Calculated properties

compound & theory & result \\
\hline
P-31m Ta2N(10-10) on P21/m ZrS3(001) & r2SCAN+rVV10 & shortest film–substrate distance 2.51 Å; interfacial dipole shift -0.64 eV \\
ScRh3 (110)/SnSb2Te4 (0001) interface & r2SCAN+rVV10 & shortest film–substrate distance 2.55 Å; interfacial dipole shift -0.13 eV \\
CuMnAs (001)/CuAlTe2 (001) interface & r2SCAN+rVV10 & shortest film–substrate distance 2.41 Å; interfacial dipole shift -0.95 eV \\
PrSF (001)/cubic C (100) interface & r2SCAN+rVV10 & shortest film–substrate distance 1.77 Å \\
P-3m1 Zr5Te6(10-11) on I4/mmm Ba2ZrO4(001) & r2SCAN+rVV10 & shortest film–substrate distance 1.86 Å; interfacial dipole shift 2.02 eV \\
CuTe (001)/SiSe2 (100) interface & r2SCAN+rVV10 & shortest film–substrate distance 3.79 Å; interfacial dipole shift 0.03 eV \\
NiAl (111)/La2O2S (0001) interface & r2SCAN+rVV10 & shortest film–substrate distance 1.83 Å; interfacial dipole shift 2.28 eV \\
As (0001)/Cu3NbSe4 (110) interface & r2SCAN+rVV10 & shortest film–substrate distance 2.31 Å; interfacial dipole shift -0.25 eV \\
hexagonal La (0001)/HfS2 (0001) interface & r2SCAN+rVV10 & shortest film–substrate distance 2.93 Å; interfacial dipole shift -1.76 eV \\
LaH2 (111)/Pd3P2S8 (0001) interface & r2SCAN+rVV10 & shortest film–substrate distance 2.81 Å; interfacial dipole shift -2.40 eV \\
cubic HfO2 (110)/trigonal SiO2 (10-10) interface & r2SCAN+rVV10 & shortest film–substrate distance 1.61 Å \\
Im-3m Li(110) on P63/mmc BaAgP(10-10) & r2SCAN+rVV10 & shortest film–substrate distance 2.40 Å; interfacial dipole shift 0.01 eV \\
P63/mmc PtSb(10-10) on Immm LiC(011) & r2SCAN+rVV10 & shortest film–substrate distance 2.18 Å; interfacial dipole shift 1.28 eV \\
Fm-3m VN(100) on P212121 As2O5(100) & r2SCAN+rVV10 & shortest film–substrate distance 1.58 Å; interfacial dipole shift -2.52 eV \\
YGe3 (010)/MgAl2O4 (100) interface & r2SCAN+rVV10 & shortest film–substrate distance 2.31 Å \\
Li (100)/LaBO3 (101) interface & r2SCAN+rVV10 & shortest film–substrate distance 1.91 Å; interfacial dipole shift 1.76 eV \\